Calculated properties

One impact of a neutral 25 eV Ar atom on Si(110), with one H on each top Si atom (incident along the normal, on a line that passes 1.30 Å from H 1.2 Å above the top and 1.31 Å from Si at the top, slab at 0 K, at the moment of the greatest force on the projectile) was studied in r2SCAN molecular dynamics (remark: one trajectory, not a mean), where its F$_{net}$ on the projectile equals 16.3 eV/Å, its d(projectile–nearest Si) equals 1.78 Å, its depth z of the projectile (z = 0 at the topmost host atom, z > 0 below) equals 0.93 Å and its instantaneous projectile kinetic energy equals 3.65 eV. One impact of a neutral 15 eV Ar atom on Cl/Cu(111) with 9.1 Cl per nm² added to the bare surface (perpendicular incidence, impact site 0.1 Å from the centre of the largest hollow among the top atoms, path missing Cu (0.5 Å below the top) by 0.09 Å and Cu (2.5 Å below the top) by 1.39 Å, slab temperature 0 K, at the time of peak projectile force) was studied in r2SCAN molecular dynamics (remark: one trajectory, not a mean), where its F$_{net}$ on the projectile equals 42.7 eV/Å, its d(projectile–nearest Cu) equals 1.49 Å, its depth z of the projectile (z = 0 at the topmost host atom, z > 0 below) equals -0.88 Å and its instantaneous projectile kinetic energy equals 1.40 eV. Within r2SCAN molecular dynamics, one impact of a neutral 15 eV Ar atom on uncovered amorphous InGaZnO$_{4}$ surface (incident along the surface normal, impact point 0.1 Å from the centre of the widest gap among the topmost atoms, path 1.13 Å from O at 1.8 Å below the top and 1.83 Å from Zn at 2.4 Å below the top, substrate at 0 K, snapshot at maximum force on the projectile) (remark: one trajectory, not a mean; a learned potential made the glass) is found to have a F$_{net}$ on the projectile of 11.2 eV/Å, a d(projectile–nearest O) of 1.90 Å and a depth z of the projectile (z = 0 at the topmost host atom, z > 0 below) of 0.60 Å.